When wurtzite GaN with 12.5% Mg and 12.5% Sn on the cation sublattice (stress-free, Ga<sub>36</sub>Mg<sub>6</sub>Sn<sub>6</sub>N<sub>48</sub> SQS supercell, one configuration) is calculated with r2SCAN+rVV10, the average Born effective charge of N perpendicular to the c axis is -2.63 e and the mean Z*<sub>33</sub> of N (3 ∥ c) is -2.77 e.
We ran r2SCAN+rVV10 on wurtzite GaN with Sr on 8.33% of the cation sites and Sn on 8.33% of the cation sites (stress-free, one quasi-random Ga40Sr4Sn4N48 cell) and found that its average Born effective charge of N perpendicular to the c axis is -2.69 e and its mean Z*<sub>33</sub> of N (3 ∥ c) is -2.82 e.